| Formula | Space group | Case | Functional | Remark | Result | experimental value |
|---|---|---|---|---|---|---|
| Li2Sn | Fm-3m | on the lattice of Mg2Sn | GGA-PBEsol | - | density of states within about 0.2 eV of the Fermi level 0.718 states/eV per atom; mean Fermi velocity 5.998 10⁵ m/s | - |
| GeSe | F4̄3m, cubic | - | LDA | - | density of states within about 0.2 eV of the Fermi level 0.185 states/eV per atom; mean Fermi velocity 3.264 10⁵ m/s | - |
| Be₃La₂Sb₄ | P6̄m2, hexagonal | - | GGA-PBEsol | - | density of states within about 0.2 eV of the Fermi level 0.292 states/eV per atom | - |
| L12 FePt₃ | Pm3̄m, cubic | - | GGA-PBE | not the ground state | density of states within about 0.2 eV of the Fermi level 1.107 states/eV per atom; mean Fermi velocity 3.171 10⁵ m/s; spin polarisation near the Fermi level -36.29 %; largest spin moment on one atom 3.259 μB; Drude plasma energy (mean over directions) 5.687 eV; resistivity times mean free path, ρλ (mean over directions) 8.113 10⁻¹⁶ Ω m² | ordered moment = 3.3 μB (for Fe) |
| TaGa3 | I4/mmm | +1% biaxial strain in the (001) plane | GGA-PBE | - | density of states within about 0.2 eV of the Fermi level 0.212 states/eV per atom; energy relative to the unstrained cell 4.070 meV/atom; mean in-plane stress, positive in tension 2.736 GPa | - |
| SnGe6Si | Cm | -1.5% biaxial strain in the (001) plane | GFN1-xTB (tight binding) | - | density of states within about 0.2 eV of the Fermi level 0.071 states/eV per atom; energy relative to the unstrained cell 3.748 meV/atom; mean in-plane stress, positive in tension -1.624 GPa | - |
| LaZn₃Si₂ | P6/mmm, hexagonal | - | LDA (VWN) | - | density of states within about 0.2 eV of the Fermi level 0.454 states/eV per atom | - |
| LaVMo₂ | P2/m, monoclinic | - | GGA-PBE | - | density of states within about 0.2 eV of the Fermi level 1.058 states/eV per atom; mean Fermi velocity 3.245 10⁵ m/s | - |